Computed values

As₂TeS₂ (#36)
functional: optB86b-vdW
net spin moment: 0.0 μB per atom

InMnF₃ (#198)
functional: r2SCAN+U
calculated density: 4.66 g/cm3
E_hull (compound itself excluded from the hull): 88 meV/atom

ZnBe₃Mn₁₂Nb₈ (#10), (001) face, NM calculation
functional: DFT-PBEsol
E_vac − E_F: 3.9 eV

Cr3Si-type triniobium aluminide
functional: DFT (r2SCAN)
V/N: 17 Å³ per atom

AgInO₅As (#19)
functional: r2SCAN+rVV10
calculated minimum direct energy gap: 0.63 eV

Mo₃InN₅ (#12)
functional: DFT (r2SCAN)
V/N: 15 Å³ per atom

TaSn₂O₆ (#5)
functional: r2SCAN+rVV10
formation enthalpy: -2.3 eV/atom

Co4Ni8Zn3Ga (P4/mmm)
functional: PBEsol+DMFT at 600 K with a fixed double counting, paramagnetic
energy gap from paramagnetic DMFT: 0.0 eV
DMFT mass renormalization: 2.70
DMFT Sommerfeld coefficient per mole of formula units: 262.3 mJ/(mol K²)
maximum instantaneous local moment along a single axis (DMFT): 1.70 μ_B
maximum persistent local moment μ_loc (one Cartesian component, paramagnetic DMFT): 1.30 μ_B